Computed values

Crystal, Space group, Functional, Formation energy [eV atom⁻¹]
SrY2P, "R-3m, No. 166", DFT-PBEsol, -0.75
In6P2As3Sb, "Pmm2, No. 25", r2SCAN+rVV10, -0.31
HfTiPd2W2, "Imm2, No. 44", r2SCAN+rVV10, -0.04
Ba6ZrSe8, "Fm-3m, No. 225", DFT-PBEsol, -1.91
Ga8N5P3, "P3m1, No. 156", DFT-PBEsol, -0.29
B3N2Sb, "P3m1, No. 156", DFT-r2SCAN, 0.12
LaWN2, "P4/mmm, No. 123", DFT (LDA), -1.38
Y2PtAg, "Fm-3m, No. 225", mBEEF, -0.89